LAK on r2SCAN geometries predicts that an In atom (bonded to 5 O at 2.07 to 2.23 Å) in amorphous In-Zn oxide (In:Zn = 5:1) (defect-free, quenched sample 2) (remark: such values missed their lab check, which had only other elements; a learned potential made the glass) has a ¹¹⁵In NQCC (C_Q) of 142 MHz. r²SCAN predicts that an In atom (bonded to 5 O at 2.02 to 2.25 Å) in non-crystalline In-Ga oxide of metal composition In:Ga = 1:1 (defect-free, melt-quenched sample 2) (remark: such values missed their lab check, which had only other elements; a learned potential made the glass; the sign means little, as η is near 1) has a ¹¹⁵In NQCC (C_Q) of 337 MHz and an asymmetry parameter of the nuclear quadrupole interaction of 0.94. HSE06 on r2SCAN geometries gives an In atom (bonded to 4 O; to 6 O without the defect; 2.53 Å from the defect) at an O vacancy (charge +2; the missing O was bonded to 2 In and 2 Zn; nearest metals Zn at 2.3 Å, In at 2.5 Å, Zn at 3.1 Å, Ga at 3.3 Å and In at 3.3 Å) in amorphous InGaZnO4 with a low mass density of 5.24 g cm⁻³ (remark: such values missed their lab check, which had only other elements; a learned potential made the glass; the sign means little, as η is near 1) a ¹¹⁵In NQCC (C_Q) of -184 MHz. HSE06 on r2SCAN geometries predicts that an In atom (with a share of the trapped electrons; neighbours O at 2.10, 2.19, 2.20 and 2.24 Å; nearest metal In at 2.99 Å; 2.86 Å from the defect) at interstitial H (charge -1; as a hydroxyl; nearest metals Ga at 2.3 Å, Zn at 2.5 Å, In at 2.7 Å, In at 2.8 Å and Zn at 2.8 Å) in amorphous In-Ga-Zn-O (In:Ga:Zn = 2:1:1) (remark: such values missed their lab check, which had only other elements; a learned potential made the glass; it may ionize in a larger cell; metals trap two of the electrons, and in HSE06 such forms are almost never as stable as charge +1; includes a lasting rearrangement of the glass) has a ¹¹⁵In NQCC (C_Q) of 142 MHz and an asymmetry parameter of the nuclear quadrupole interaction of 0.55. HSE06 on r2SCAN geometries predicts that an In atom (bonded to 6 O; 3.92 Å from the defect) at interstitial H (charge +1; as a hydroxyl; nearest metals In at 2.6 Å, In at 2.7 Å, In at 2.8 Å, Ga at 2.9 Å and In at 3.5 Å) in non-crystalline In-Ga oxide of metal composition In:Ga = 3:1 (remark: such values missed their lab check, which had only other elements; a learned potential made the glass; the sign means little, as η is near 1) has a ¹¹⁵In NQCC (C_Q) of 174 MHz. HSE06 on r2SCAN geometries predicts that an In atom (with a share of the trapped electrons; neighbours O at 2.06, 2.11, 2.22 and 2.36 Å; nearest metal In at 2.72 Å; 3.79 Å from the defect) at interstitial H (charge -1; as a hydroxyl; nearest metals Zn at 2.4 Å, Ga at 2.5 Å, Zn at 3.0 Å, In at 3.2 Å and Ga at 3.3 Å) in amorphous In-Ga-Zn-O (In:Ga:Zn = 4:2:3) (remark: such values missed their lab check, which had only other elements; a learned potential made the glass; it may ionize in a larger cell; metals trap two of the electrons, and in HSE06 such forms are almost never as stable as charge +1; includes a lasting rearrangement of the glass) has a ¹¹⁵In NQCC (C_Q) of -227 MHz and an asymmetry parameter of the nuclear quadrupole interaction of 0.77. r²SCAN gives an In atom (bonded to 6 O; 3.96 Å from the defect) at interstitial H (charge -1; as H on metal; nearest metals Zn at 1.7 Å, In at 1.9 Å, Zn at 2.5 Å, Zn at 3.2 Å and In at 3.3 Å) in non-crystalline In-Zn oxide of metal composition In:Zn = 1:1 (remark: such values missed their lab check, which had only other elements; a learned potential made the glass; usually not the lowest form at this charge) a ¹¹⁵In NQCC (C_Q) of -159 MHz and an asymmetry parameter of the nuclear quadrupole interaction of 0.86. LAK on r2SCAN geometries predicts that an In atom (bonded to 6 O; 3.86 Å from the defect) at interstitial H (charge -1; as a hydroxyl; nearest metals Ga at 2.5 Å, Ga at 2.5 Å, Ga at 2.7 Å, Ga at 3.0 Å and Ga at 3.1 Å) in amorphous In-Ga oxide (In:Ga = 1:5) (remark: such values missed their lab check, which had only other elements; a learned potential made the glass; metals trap two of the electrons, and in HSE06 such forms are almost never as stable as charge +1; includes a lasting rearrangement of the glass) has a ¹¹⁵In NQCC (C_Q) of 126 MHz. HSE06 on r2SCAN geometries predicts that an In atom (bonded to 5 O; 3.82 Å from the defect) at interstitial H (charge -1; as H on metal; nearest metals In at 1.8 Å, In at 2.0 Å, In at 2.8 Å, In at 3.2 Å and In at 3.3 Å) in amorphous In2O3 (remark: such values missed their lab check, which had only other elements; a learned potential made the glass; usually not the lowest form at this charge) has a ¹¹⁵In NQCC (C_Q) of 358 MHz. r²SCAN predicts that an In atom (bonded to 6 O at 2.14 to 2.36 Å) in amorphous In-Ga-Zn oxide (In:Ga:Zn = 1:1:2) (defect-free, quenched sample 3) (remark: such values missed their lab check, which had only other elements; a learned potential made the glass) has a ¹¹⁵In NQCC (C_Q) of -189 MHz and an asymmetry parameter of the nuclear quadrupole interaction of 0.45. HSE06 on r2SCAN geometries gives an In atom (bonded to 4 O; to 5 O without the defect; 1.78 Å from the defect) at an O vacancy (charge +2; the missing O was bonded to 1 In and 2 Ga; nearest metals In at 1.8 Å, Ga at 2.1 Å, Ga at 2.9 Å, Zn at 3.2 Å and Ga at 3.3 Å) in amorphous In-Ga-Zn-O (In:Ga:Zn = 1:2:1) (remark: such values missed their lab check, which had only other elements; a learned potential made the glass) a ¹¹⁵In NQCC (C_Q) of -390 MHz. HSE06 on r2SCAN geometries predicts that an In atom (bonded to 5 O; 3.52 Å from the defect) (the lower in coupling of 2 such) at an O vacancy holding two H (charge 0; as two H on metals; the missing O was bonded to 2 In, 1 Ga and 1 Zn; nearest metals Ga at 2.2 Å, Zn at 2.2 Å, In at 2.2 Å, In at 2.3 Å and In at 3.6 Å) in amorphous In-Ga-Zn oxide (In:Ga:Zn = 10:1:1) (remark: such values missed their lab check, which had only other elements; a learned potential made the glass) has a ¹¹⁵In NQCC (C_Q) of 92 MHz. LAK on r2SCAN geometries gives an In atom (bonded to 5 O; to 6 O without the defect; 2.26 Å from the defect) at an O vacancy (charge 0; the missing O was bonded to 2 In and 2 Ga; nearest metals Ga at 1.5 Å, Ga at 1.7 Å, In at 2.3 Å, In at 2.4 Å and Ga at 3.4 Å) in amorphous In-Ga-Zn oxide (In:Ga:Zn = 4:1:1) (remark: such values missed their lab check, which had only other elements; a learned potential made the glass; the structure isn't a minimum in HSE06) a ¹¹⁵In NQCC (C_Q) of 119 MHz. r²SCAN gives an In atom (bonded to 6 O at 2.04 to 2.40 Å) in amorphous In-Ga oxide (In:Ga = 1:2) (defect-free, quenched sample 2) (remark: such values missed their lab check, which had only other elements; a learned potential made the glass) a ¹¹⁵In NQCC (C_Q) of -290 MHz and an asymmetry parameter of the nuclear quadrupole interaction of 0.43. r²SCAN predicts that an In atom (bonded to 5 O at 2.03 to 2.51 Å) in amorphous In-Ga-Zn oxide (In:Ga:Zn = 5:1:3) (defect-free, quenched sample 3) (remark: such values missed their lab check, which had only other elements; a learned potential made the glass) has a ¹¹⁵In NQCC (C_Q) of -334 MHz and an asymmetry parameter of the nuclear quadrupole interaction of 0.50. r²SCAN predicts that an In atom (bonded to 4 O at 2.07 to 2.12 Å) in non-crystalline In-Ga oxide of metal composition In:Ga = 2:1 (defect-free, melt-quenched sample 2) (remark: such values missed their lab check, which had only other elements; a learned potential made the glass; the sign means little, as η is near 1) has a ¹¹⁵In NQCC (C_Q) of -171 MHz and an asymmetry parameter of the nuclear quadrupole interaction of 0.95.